Simulation summary

Ba2Zn6Sn3 in P31m / r²SCAN+SOC / near-Fermi-level density of states (DOS, window half-width ≈ 0.4 eV): 0.244 states/eV per atom
SrGa2Si2(11-20) in P-3m1, 8.4 Å film / r2SCAN / ionisation energy: 3.34 eV